DFT results

Compound & System & Method & Remark & Result \\
\hline
methylated amorphous SiO2 with 2.8 Si-CH3/nm² and 1.4 OH/nm² (model of SiOCH) & MoO2Cl2 adsorbed on a full inhibitor layer of butylphosphonic acid (bound by BuPO3H2 + OH* → PC4H10O3* + H2O; 0.7 per nm²), 1.45 nm² supercell & r2SCAN+rVV10 & one patch of a glass that a learned potential made; the slab may have a lower form & minimum interatomic distance between Cl of the adsorbed molecule and H of the inhibitor layer 2.15 angstrom; minimum interatomic distance between Mo of the adsorbed molecule and O of the inhibitor layer 2.13 angstrom; height of the precursor Mo atom above the topmost heavy atom of the undisturbed layer 1.0 angstrom; net molecular charge in the adsorbed state (Bader partitioning) -0.12 e \\
amorphous Al2O3 with 7.2 OH per 100 Å² of surface & MoCl5 adsorbed on a full inhibitor layer of aniline (bound by aniline + OH* → C6H6N* + H2O; 4.5 per nm²), 1.11 nm² supercell & r2SCAN+rVV10 & one patch of a glass that a learned potential made; the slab has a lower form & minimum interatomic distance between Cl of the adsorbed molecule and H of the inhibitor layer 2.79 angstrom; height of the precursor Mo atom above the topmost heavy atom of the undisturbed layer 3.0 angstrom; net molecular charge in the adsorbed state (Bader partitioning) -0.37 e \\
bare TiN(100) & WCl5 adsorbed on a full inhibitor layer of butanethiol (bound by BuSH → C4H9S* + ½ H2; 5.6 per nm²), less one molecule per cell,, 1.78 nm² cell & r2SCAN+rVV10 & its electronic state is in doubt; the reference layer relaxed to a lower form & minimum interatomic distance between Cl of the adsorbed molecule and H of the inhibitor layer 2.83 angstrom; height of the precursor W atom above the topmost heavy atom of the undisturbed layer 2.3 angstrom; net molecular charge in the adsorbed state (Bader partitioning) -0.38 e \\
bare Mo(110) slab & MoOCl4 adsorbed on a full inhibitor layer of ethanol (bound by EtOH → C2H5O* + ½ H2; 5.9 per nm²), less one molecule per cell,, 1.54 nm² supercell & r2SCAN+rVV10 & the adsorbed precursor is ionized, so this holds only at about one per cell; the reference layer relaxed to a lower form & minimum interatomic distance between Cl of the adsorbed molecule and H of the inhibitor layer 2.76 angstrom; height of the precursor Mo atom above the topmost heavy atom of the undisturbed layer 1.3 angstrom; net molecular charge in the adsorbed state (Bader partitioning) -0.93 e \\
bare W(110) slab & WCl5 adsorbed on a full inhibitor layer of acetylacetone (enol) (bound by Hacac → C5H7O2* + ½ H2; 2.7 per nm²), 1.48 nm² supercell & r2SCAN+rVV10 & the adsorbed precursor is ionized, so this holds only at about one per cell & minimum interatomic distance between Cl of the adsorbed molecule and H of the inhibitor layer 2.73 angstrom; height of the precursor W atom above the topmost heavy atom of the undisturbed layer 3.0 angstrom; net molecular charge in the adsorbed state (Bader partitioning) -0.56 e \\
amorphous HfO2 with 6.7 OH per 100 Å² of surface & MoCl5 adsorbed on a full inhibitor layer of ethanol (bound by EtOH + OH* → C2H5O* + H2O; 5.9 per nm²), 1.19 nm² supercell & r2SCAN+rVV10 & one patch of a glass that a learned potential made & minimum interatomic distance between Cl of the adsorbed molecule and H of the inhibitor layer 2.65 angstrom; height of the precursor Mo atom above the topmost heavy atom of the undisturbed layer -0.1 angstrom; net molecular charge in the adsorbed state (Bader partitioning) -0.19 e \\
bare NiSi(010), in the setting Pnma, whose b is the shortest axis & MoCl5 adsorbed on a full inhibitor layer of aniline (bound by aniline → C6H6N* + H*; 2.7 per nm²), 1.13 nm² cell & r2SCAN+rVV10 & the slab has a lower form & minimum interatomic distance between Cl of the adsorbed molecule and H of the inhibitor layer 2.42 angstrom; d_min(Cl_molecule–Ni_surface) 2.41 angstrom; d_min(Cl_molecule–Si_surface) 2.27 angstrom; height of the precursor Mo atom above the topmost heavy atom of the undisturbed layer -0.7 angstrom; net molecular charge in the adsorbed state (Bader partitioning) -1.34 e \\
bare Cu(111) slab & MoCl5 adsorbed on a full inhibitor layer of pyridine (bound by pyridine → C5H4N* + ½ H2; 4.7 per nm²), 1.48 nm² supercell & r2SCAN+rVV10 & the adsorbed precursor is ionized, so this holds only at about one per cell & minimum interatomic distance between Cl of the adsorbed molecule and H of the inhibitor layer 2.52 angstrom; height of the precursor Mo atom above the topmost heavy atom of the undisturbed layer 3.3 angstrom; net molecular charge in the adsorbed state (Bader partitioning) -0.90 e \\
bare Co(0001) slab & MoCl5 adsorbed on a full inhibitor layer of acetic acid (bound by AcOH → C2H3O2* + ½ H2; 6.8 per nm²), 1.47 nm² supercell & r2SCAN+rVV10 & the adsorbed precursor is ionized, so this holds only at about one per cell & minimum interatomic distance between Cl of the adsorbed molecule and H of the inhibitor layer 2.66 angstrom; height of the precursor Mo atom above the topmost heavy atom of the undisturbed layer 3.3 angstrom; net molecular charge in the adsorbed state (Bader partitioning) -0.78 e \\
bare Ru(0001) & HfCl4 adsorbed on a full inhibitor layer of 2,2,6,6-tetramethyl-3,5-heptanedione (enol) (bound by Hthd → C11H19O2* + ½ H2; 1.9 per nm²), 1.57 nm² cell & r2SCAN+rVV10 & - & minimum interatomic distance between Cl of the adsorbed molecule and H of the inhibitor layer 2.62 angstrom; height of the precursor Hf atom above the topmost heavy atom of the undisturbed layer 1.9 angstrom; net molecular charge in the adsorbed state (Bader partitioning) 0.01 e \\